Simulation summary

Crystal	Space group	System	Method	Remark	Result
a-SiO2 (4.1 OH/nm²)	-	reaction O-H* + SiH3(nBu) → O-SiH2(nBu)* + H2 (SiH3(nBu) = butylsilane), 1.45 nm² surface unit cell	optB88-vdW//r2SCAN+rVV10	r2SCAN+rVV10 missed its lab check on barriers; one patch of a glass that a learned potential made; the slab has a lower form	reaction barrier from the adsorbed state 1.53 eV; apparent activation energy relative to the separated reactants 0.59 eV
Ga-Zn-O in the amorphous phase (Ga:Zn at. ratio 1:2)	-	O atom (bonded to 2 Ga and 2 Zn; 3.04 Å from the defect) at an O vacancy (charge 0; the missing O was bonded to 2 Ga and 2 Zn; nearest metals Ga at 1.6 Å, Ga at 1.7 Å, Zn at 2.6 Å, Zn at 2.8 Å and Zn at 3.3 Å)	DFT (r2SCAN)	not checked against measurements; a learned potential made the glass; includes a lasting rearrangement of the glass; with the core hole its sign may differ	initial-state O 1s core-level shift (CLS) from the mean O binding energy in the defect-free film 0.29 eV; initial-state O 1s core-level binding energy shift relative to the same atom in the defect-free structure -0.35 eV
alpha-Al2O3	R-3c	Ir substitutional on Al (Ir_Al), M_tot = 2 μ_B at q = -2, M_tot = 1 μ_B at q = -3	DD-r2SCAN	one charge is never the lowest (negative U); the spin is unsure	mass-weighted atomic displacement between the relaxed -2 and -3 charge states 10.83 amu^½ Å; largest atomic displacement between the -2 and -3 charge states 0.78 Å
slab model of the monoclinic HfO2 (001) surface (P21/c, free-standing, 7 cation layers)	-	uncovered surfaces	r2SCAN+rVV10	not checked against measurements	mean nearest-neighbor cation–anion distance in cation layer 1 from the surface (two-face average) 2.055 Å; mean nearest-neighbor cation–anion distance in cation layer 2 from the surface (two-face average) 2.115 Å; mean nearest-neighbor cation–anion distance in cation layer 3 from the surface (two-face average) 2.122 Å; mean nearest-neighbor cation–anion distance in cation layer 4 from the surface (two-face average) 2.123 Å
WBr2 adsorbed on Si-terminated tetragonal WSi2(112)	-	-	RPBE//rev-vdW-DF2	the same calculation in rev-vdW-DF2 missed its lab check	E_form (ref. W(s), HBr(g), H2(g)) -1.93 eV
amorphous In-Ga oxide (In:Ga = 3:1)	-	In atom (bonded to 5 O; 3.74 Å from the defect) at an O vacancy (charge 0; the missing O was bonded to 2 In and 1 Ga; nearest metals Ga at 1.6 Å, In at 2.2 Å, In at 2.6 Å, Ga at 3.0 Å and In at 3.6 Å)	LAK on r2SCAN geometries	such values missed their lab check, which had only other elements; a learned potential made the glass; the sign means little, as η is near 1	¹¹⁵In quadrupolar coupling constant C_Q -328 MHz
a-InGaZnO (In:Ga:Zn = 3:1:2)	-	H atom (neighbours In at 1.87 Å (which has 4 O), In at 2.10 Å (4 O); nearest O at 2.91 and 2.93 Å) at an O vacancy holding one H (charge +1; as H on metal; the missing O was bonded to 3 In; nearest metals In at 2.1 Å, In at 2.2 Å, In at 2.6 Å, Zn at 3.3 Å and Zn at 3.5 Å)	DFT (r2SCAN)	such values missed their lab check, which had only other elements; a learned potential made the glass	²H quadrupolar coupling constant (C_Q) 0.050 MHz; EFG tensor asymmetry 0.16
isolated neutral Ar–Cu atom pair	-	lowest-energy electronic solution found, vs. two non-interacting atoms	scalar-relativistic r2SCAN	not checked against measurements	two-body interaction energy at 0.2 Å separation 9822.8 eV; two-body interaction energy at 0.25 Å separation 6099.3 eV; two-body interaction energy at 0.3 Å separation 3926.6 eV; two-body interaction energy at 0.35 Å separation 2636.3 eV; two-body interaction energy at 0.4 Å separation 1849.0 eV; two-body interaction energy at 0.45 Å separation 1348.0 eV
reduced-density amorphous InGaZnO4 (ρ = 4.75 g cm⁻³)	-	O atom (bonded to 2 In and 1 Ga; 3.09 Å from the defect) at interstitial H (charge -1; as a hydroxyl; nearest metals Ga at 2.4 Å, Zn at 2.7 Å, In at 2.7 Å, In at 2.9 Å and Ga at 2.9 Å)	DFT (r2SCAN)	not checked against measurements; a learned potential made the glass; it may ionize in a larger cell; metals trap two of the electrons, and in HSE06 such forms are almost never as stable as charge +1; without the cell's charged background, about 0.2 eV higher per unit of positive charge; with the core hole its sign may differ	initial-state O 1s core-level shift (CLS) from the mean O binding energy in the defect-free film -0.12 eV; initial-state O 1s core-level binding energy shift relative to the same atom in the defect-free structure 0.00 eV
(0001)-oriented β-Si3N4 with 6.0 NH2 and 6.0 NH surface species per nm²	-	band of the Si-N stretch of NH2 bonded to Si (mixed with the bend of NH bonded to two Si; motion of the slab's own bonds; one mode per cell) at the reacting site after the step N-H* + SiMe2(NMe2)2 → N-SiMe2(NMe2)* + HNMe2, 1.5 nm² supercell	rev-vdW-DF2	such values missed their lab check in r2SCAN+rVV10; the product may have lower forms	harmonic vibrational frequency 837 cm^-1
the gas-phase dissociative ionization e⁻ + HfCp2Me2 → HfCpMe2⁺ + Cp + 2 e⁻	-	-	r2SCAN-D4//ωB97X-D3(BJ)	not checked against measurements	reaction threshold energy from thermochemistry at 0 K 10.22 eV
isolated neutral Sb–Ta atom pair	-	lowest state found, impact parameter b = 0, vs. Ecm	scalar-relativistic r2SCAN	not checked against measurements	internuclear separation at closest approach for E = 300 eV 0.989 Å; internuclear separation at closest approach for E = 1000 eV 0.741 Å; internuclear separation at closest approach for E = 3000 eV 0.546 Å